Calculated properties

Q: What does r2SCAN + SOC give for n-type conduction in As2Te2S [P-1] (remark: The undoped crystal's own electrons and holes change the coefficient by 10 μV/K or more up to 10¹⁸ per cm³ at 600 K and up to 10¹⁹ at 900 K, and the second set's often at heavier doping and lower temperature too. Those values hang on the gap, and on giving electrons and holes the same relaxation time. r2SCAN usually makes a gap too narrow. HSE06 gives these bands a gap of 0.74 eV)?
A: The Seebeck coefficient (1e+18 cm⁻³ doping, 900 K) is -224 uV/K, the Seebeck coefficient (1e+19 cm⁻³ doping, 900 K) is -292 uV/K, the Seebeck coefficient (1e+20 cm⁻³ doping, 900 K) is -243 uV/K and the Seebeck coefficient (1e+21 cm⁻³ doping, 900 K) is -66 uV/K.

Task: estimate the r2SCAN+U result for Ti2CoSr3O9 [P-3m1].
Answer: high-frequency edge of the phonon DOS 832 cm⁻¹, highest long-wavelength LO phonon frequency ω_LO 831 cm⁻¹, phonon band center 326 cm⁻¹, Debye temperature Θ_D based on the mean phonon frequency ⟨ω⟩ 625 K, maximum phonon gap 160 cm⁻¹ and zero-point vibrational energy (ZPVE) 60.6 meV per atom